First-principles data

| crystal | symmetry | system | method | remark | result |
|---|---|---|---|---|---|
| splitting of a free POI2 molecule into neutral PI2 and O fragments | - | - | r2SCAN-D4//ωB97X-D3(BJ) | not checked against measurements | BDE at 0 K 5.04 eV |
| gas-phase ion-pair formation e⁻ + GeH3(vinyl) → GeH3⁻ + C2H3⁺ + e⁻ | - | - | r2SCAN-D4//ωB97X-D3(BJ) | not checked against measurements | thermodynamic threshold (T = 0 K) 10.55 eV |
| low-density a-InGaZnO4 (ρ = 5.53 g/cm³) | - | O atom (bonded to 1 Ga and 2 Zn at 1.80 to 1.98 Å), defect-free, melt-quenched sample 7 | HSE06 on r2SCAN geometries | such values missed their lab check; a learned potential made the glass | ¹⁷O C_Q 4.24 MHz |
| CHNC(CH3)NC adsorbate on Ru(0001) | - | - | optB88-vdW//rev-vdW-DF2 | the same calculation in rev-vdW-DF2 missed its lab check | formation energy relative to CH4(g), NH3(g) and H2(g) 4.24 eV |
| monoclinic HfO2 | P21/c | F on O's site next to a vacancy of O, charge -2, spin 1/2, on the O site with 4 Hf at a mean 2.20 Å and the O site with 3 Hf at a mean 2.08 Å, about C1 symmetry, nucleus: O with 4 Hf at 2.10 to 2.26 Å, 2.2 Å from the atom with the most spin | HSE | - | ¹⁷O HFC principal value Aii (lowest in magnitude) -0.20 MHz; ¹⁷O HFC principal value Aii (second largest in magnitude) -1.02 MHz; largest-magnitude principal value of the ¹⁷O hyperfine tensor -8.38 MHz; core contribution to the ¹⁷O Fermi contact term 1.72 MHz |
| β-N4Si3 | P6_3/m | Va(N)–Si(N), charge +1, spin 1/2, on the N site with 3 Si at a mean 1.73 Å and the N site with 3 Si at a mean 1.74 Å, about C1 symmetry, nucleus: Si with 1 N at 1.94 Å and 3 Si at 2.17 to 2.22 Å, part of the defect, 3.6 Å from the atom with the most spin | r2SCAN on HSE06 geometries | - | site spin magnetisation (Voronoi-cell integration) 0.007 electrons |
| breaking of the Ti-O bond in a cluster model of TiO2, Ti(OH)3-OTi(OH)3, on reaction with H2SO4 in the aqueous phase | - | 3 additional explicit water molecules, 1 M preassociated etchant, incoming ligand binds to the metal first | ωB97M-V/C-PCM//B3LYP-D4 | this method missed its lab check; a lower path may exist; the metal has fewer neighbors than in many solids, so may react far more easily than its film; the metal may hold too few waters; ωB97M-V's barriers on metals are below measured ones; forms with a further bridge, which can be much lower, were left out | maximum Gibbs energy rise from the reactants or any minimum to a later transition state at 25 °C 52.3 kJ/mol; log₁₀(k_TST/s⁻¹) per bond (25 °C, [preassociated etchant] = 1 M) 3.6 |
| reaction C4H8NO4⁺(aq) ⇌ C4H7NO4(aq) + H⁺(aq) | - | ligand, in any protonation state: iminodiacetate | ωB97M-V/SMD//B3LYP-D4 with 12 explicit outer waters plus a DLPNO-CCSD(T) correction found without them | the method's mean absolute error on like measurements is 1.0 log units | pKa (25 °C) 1.2 |